{"formula": "AgCuAs2S2", "sg": "Pmn21", "xc": "DFT (PBE)", "unit-cell parameter a [Å]": 3.886, "b-axis lattice constant [Å]": 11.88, "cell length c [Å]": 5.692, "ρ [g/cm³]": 4.871, "nearest-neighbor distance averaged over all atoms [Å]": 2.325, "d_min(S–first shell) [Å]": 2.251}